According to r²SCAN+rVV10 shifted to the HSE06 gap, trigonal SrScInBr<sub>6</sub> (P-31c) has a direct absorption edge (α = 1 μm⁻¹) of 3.28 eV, a computed absorption edge offset above E<sub>g</sub> of 0.27 eV, a direct absorption edge (α = 10 μm⁻¹) of 3.50 eV, an α<sub>dir</sub>(589 nm) of 0.00 per μm and a η<sub>max</sub> of an ideal 0.5 μm thick solar cell (direct transitions only) of 2.3 %.
At the r²SCAN shifted to the HSE06 gap level, orthorhombic LaAlO<sub>3</sub> (lanthanum aluminium oxide) (Cmcm) shows a direct absorption edge (α = 1 μm⁻¹) of 6.37 eV, a computed absorption edge offset above E<sub>g</sub> of 0.29 eV, a direct absorption edge (α = 10 μm⁻¹) of 6.96 eV, an α<sub>dir</sub>(589 nm) of 0.00 per μm and a η<sub>max</sub> of an ideal 0.5 μm thick solar cell (direct transitions only) of 0.0 %.
At the r²SCAN shifted to the HSE06 gap level, In3O2F5 (Pnma) shows a direct absorption edge (α = 1 μm⁻¹) of 3.51 eV, a computed absorption edge offset above E<sub>g</sub> of 0.41 eV, a direct absorption edge (α = 10 μm⁻¹) of 4.89 eV, an α<sub>dir</sub>(589 nm) of 0.00 per μm and a η<sub>max</sub> of an ideal 0.5 μm thick solar cell (direct transitions only) of 1.1 %.
According to r²SCAN+U shifted to the HSE06 gap, Dy2Co(SO4)2(TeO3)2 (P-1) (remark: 4f levels left out) has a direct absorption edge (α = 1 μm⁻¹) of 5.20 eV, a computed absorption edge offset above E<sub>g</sub> of 0.46 eV, a direct absorption edge (α = 10 μm⁻¹) of 6.07 eV, an α<sub>dir</sub>(589 nm) of 0.00 per μm and a η<sub>max</sub> of an ideal 0.5 μm thick solar cell (direct transitions only) of 0.0 %.
According to r²SCAN shifted to the HSE06 gap, monoclinic KVO<sub>2</sub>(SeO<sub>4</sub>)·3H<sub>2</sub>O (P2<sub>1</sub>) has a direct absorption edge (α = 1 μm⁻¹) of 4.97 eV, a computed absorption edge offset above E<sub>g</sub> of 0.37 eV, a direct absorption edge (α = 10 μm⁻¹) of 5.46 eV, an α<sub>dir</sub>(589 nm) of 0.00 per μm and a η<sub>max</sub> of an ideal 0.5 μm thick solar cell (direct transitions only) of 0.0 %.
At the r²SCAN shifted to the HSE06 gap + spin-orbit coupling level, monoclinic BiMoO<sub>4</sub>F (P2<sub>1</sub>/c) shows a direct absorption edge (α = 1 μm⁻¹) of 3.99 eV, a computed absorption edge offset above E<sub>g</sub> of 0.13 eV, a direct absorption edge (α = 10 μm⁻¹) of 4.07 eV, an α<sub>dir</sub>(589 nm) of 0.00 per μm and a η<sub>max</sub> of an ideal 0.5 μm thick solar cell (direct transitions only) of 0.0 %.
According to r²SCAN shifted to the HSE06 gap, monoclinic LiVO<sub>2</sub>F<sub>2</sub> (P2<sub>1</sub>/c) has a direct absorption edge (α = 1 μm⁻¹) of 3.82 eV, a computed absorption edge offset above E<sub>g</sub> of 0.09 eV, a direct absorption edge (α = 10 μm⁻¹) of 3.83 eV, an α<sub>dir</sub>(589 nm) of 0.00 per μm and a η<sub>max</sub> of an ideal 0.5 μm thick solar cell (direct transitions only) of 0.2 %.
According to r²SCAN shifted to the HSE06 gap + spin-orbit coupling, Ag2BiF5 (Pnma) has a direct absorption edge (α = 1 μm⁻¹) of 4.43 eV, a computed absorption edge offset above E<sub>g</sub> of 0.23 eV, a direct absorption edge (α = 10 μm⁻¹) of 5.02 eV, an α<sub>dir</sub>(589 nm) of 0.00 per μm and a η<sub>max</sub> of an ideal 0.5 μm thick solar cell (direct transitions only) of 0.0 %.
At the r²SCAN+rVV10 shifted to the HSE06 gap level, rhombohedral HgHfCl<sub>6</sub> (R-3) shows a direct absorption edge (α = 1 μm⁻¹) of 3.65 eV, a computed absorption edge offset above E<sub>g</sub> of 0.23 eV, a direct absorption edge (α = 10 μm⁻¹) of 4.14 eV, an α<sub>dir</sub>(589 nm) of 0.00 per μm and a η<sub>max</sub> of an ideal 0.5 μm thick solar cell (direct transitions only) of 0.8 %.
At the r²SCAN shifted to the HSE06 gap level, Rb2ZnPd2O6 (C2/m) shows a direct absorption edge (α = 1 μm⁻¹) of 3.00 eV, a computed absorption edge offset above E<sub>g</sub> of 0.04 eV, a direct absorption edge (α = 10 μm⁻¹) of 3.46 eV, an α<sub>dir</sub>(589 nm) of 0.00 per μm and a η<sub>max</sub> of an ideal 0.5 μm thick solar cell (direct transitions only) of 4.4 %.
According to r²SCAN shifted to the HSE06 gap, tetragonal ordered Sr<sub>0.75</sub>Ca<sub>0.25</sub>F<sub>2</sub> (I4/mmm) has a direct absorption edge (α = 1 μm⁻¹) of 9.20 eV, a computed absorption edge offset above E<sub>g</sub> of 0.15 eV, a direct absorption edge (α = 10 μm⁻¹) of 9.75 eV, an α<sub>dir</sub>(589 nm) of 0.00 per μm and a η<sub>max</sub> of an ideal 0.5 μm thick solar cell (direct transitions only) of 0.0 %.
According to r²SCAN shifted to the HSE06 gap, orthorhombic Na<sub>4</sub>PbCl<sub>6</sub> (Cmcm) has a direct absorption edge (α = 1 μm⁻¹) of 5.38 eV, a computed absorption edge offset above E<sub>g</sub> of 0.15 eV, a direct absorption edge (α = 10 μm⁻¹) of 5.42 eV, an α<sub>dir</sub>(589 nm) of 0.00 per μm and a η<sub>max</sub> of an ideal 0.5 μm thick solar cell (direct transitions only) of 0.0 %.
According to r²SCAN+rVV10 shifted to the HSE06 gap, monoclinic C<sub>2</sub>H<sub>9</sub>Cl<sub>2</sub>N<sub>5</sub> (P2<sub>1</sub>/c) has a direct absorption edge (α = 1 μm⁻¹) of 5.25 eV, a computed absorption edge offset above E<sub>g</sub> of 0.12 eV, a direct absorption edge (α = 10 μm⁻¹) of 5.52 eV, an α<sub>dir</sub>(589 nm) of 0.00 per μm and a η<sub>max</sub> of an ideal 0.5 μm thick solar cell (direct transitions only) of 0.0 %.
According to r²SCAN+U+rVV10 shifted to the HSE06 gap, monoclinic CoAlCl<sub>6</sub> (C2) has a direct absorption edge (α = 1 μm⁻¹) of 3.57 eV, a computed absorption edge offset above E<sub>g</sub> of 0.16 eV, a direct absorption edge (α = 10 μm⁻¹) of 3.68 eV, an α<sub>dir</sub>(589 nm) of 0.00 per μm and a η<sub>max</sub> of an ideal 0.5 μm thick solar cell (direct transitions only) of 1.0 %.
At the r²SCAN+rVV10 shifted to the HSE06 gap level, laurionite-type barium hydroxide iodide shows a direct absorption edge (α = 1 μm⁻¹) of 5.33 eV, a computed absorption edge offset above E<sub>g</sub> of 0.06 eV, a direct absorption edge (α = 10 μm⁻¹) of 5.69 eV, an α<sub>dir</sub>(589 nm) of 0.00 per μm and a η<sub>max</sub> of an ideal 0.5 μm thick solar cell (direct transitions only) of 0.0 %.
According to r²SCAN+rVV10 shifted to the HSE06 gap, CdPaBr6 (C2/m) has a direct absorption edge (α = 1 μm⁻¹) of 4.39 eV, a computed absorption edge offset above E<sub>g</sub> of 1.61 eV, a direct absorption edge (α = 10 μm⁻¹) of 5.25 eV, an α<sub>dir</sub>(589 nm) of 0.00 per μm and a η<sub>max</sub> of an ideal 0.5 μm thick solar cell (direct transitions only) of 0.8 %.
According to r²SCAN shifted to the HSE06 gap, orthorhombic CuF<sub>2</sub> (copper difluoride) (Pbcn) has a direct absorption edge (α = 1 μm⁻¹) of 4.92 eV, a computed absorption edge offset above E<sub>g</sub> of 0.07 eV, a direct absorption edge (α = 10 μm⁻¹) of 4.98 eV, an α<sub>dir</sub>(589 nm) of 0.00 per μm and a η<sub>max</sub> of an ideal 0.5 μm thick solar cell (direct transitions only) of 0.0 %.
According to r²SCAN+U shifted to the HSE06 gap, tetragonal CaMg<sub>30</sub>CoO<sub>32</sub> (P4/mmm) has a direct absorption edge (α = 1 μm⁻¹) of 6.14 eV, a computed absorption edge offset above E<sub>g</sub> of 1.50 eV, a direct absorption edge (α = 10 μm⁻¹) of 7.00 eV, an α<sub>dir</sub>(589 nm) of 0.00 per μm and a η<sub>max</sub> of an ideal 0.5 μm thick solar cell (direct transitions only) of 0.0 %.
According to r²SCAN+rVV10 shifted to the HSE06 gap, tetragonal Cs<sub>4</sub>AuICl<sub>2</sub> (I4/mmm) has a direct absorption edge (α = 1 μm⁻¹) of 3.91 eV, a computed absorption edge offset above E<sub>g</sub> of 0.00 eV, a direct absorption edge (α = 10 μm⁻¹) of 3.96 eV, an α<sub>dir</sub>(589 nm) of 0.00 per μm and a η<sub>max</sub> of an ideal 0.5 μm thick solar cell (direct transitions only) of 0.1 %.
According to r²SCAN+rVV10 shifted to the HSE06 gap, orthorhombic Na<sub>2</sub>HgCl<sub>4</sub> (disodium tetrachloromercurate) (Cmmm) has a direct absorption edge (α = 1 μm⁻¹) of 4.52 eV, a computed absorption edge offset above E<sub>g</sub> of 0.78 eV, a direct absorption edge (α = 10 μm⁻¹) of 4.85 eV, an α<sub>dir</sub>(589 nm) of 0.00 per μm and a η<sub>max</sub> of an ideal 0.5 μm thick solar cell (direct transitions only) of 0.0 %.
At the r²SCAN+U shifted to the HSE06 gap level, LiCr(PO4)(OH) (P-1) shows a direct absorption edge (α = 1 μm⁻¹) of 5.07 eV, a computed absorption edge offset above E<sub>g</sub> of 0.28 eV, a direct absorption edge (α = 10 μm⁻¹) of 5.46 eV, an α<sub>dir</sub>(589 nm) of 0.00 per μm and a η<sub>max</sub> of an ideal 0.5 μm thick solar cell (direct transitions only) of 0.0 %.
According to r²SCAN shifted to the HSE06 gap, trigonal BaVTeO<sub>6</sub> (P-31c) has a direct absorption edge (α = 1 μm⁻¹) of 3.20 eV, a computed absorption edge offset above E<sub>g</sub> of 0.03 eV, a direct absorption edge (α = 10 μm⁻¹) of 4.47 eV, an α<sub>dir</sub>(589 nm) of 0.00 per μm and a η<sub>max</sub> of an ideal 0.5 μm thick solar cell (direct transitions only) of 2.2 %.
According to r²SCAN shifted to the HSE06 gap + spin-orbit coupling, rhombohedral Na<sub>2</sub>Pb(CO<sub>3</sub>)<sub>2</sub> (R-3) has a direct absorption edge (α = 1 μm⁻¹) of 4.59 eV, a computed absorption edge offset above E<sub>g</sub> of 0.18 eV, a direct absorption edge (α = 10 μm⁻¹) of 4.65 eV, an α<sub>dir</sub>(589 nm) of 0.00 per μm and a η<sub>max</sub> of an ideal 0.5 μm thick solar cell (direct transitions only) of 0.0 %.
According to r²SCAN+rVV10 shifted to the HSE06 gap, C2H4Ba2F2O6S2 (P21/c) has a direct absorption edge (α = 1 μm⁻¹) of 8.33 eV, a computed absorption edge offset above E<sub>g</sub> of 0.50 eV, a direct absorption edge (α = 10 μm⁻¹) of 8.91 eV, an α<sub>dir</sub>(589 nm) of 0.00 per μm and a η<sub>max</sub> of an ideal 0.5 μm thick solar cell (direct transitions only) of 0.0 %.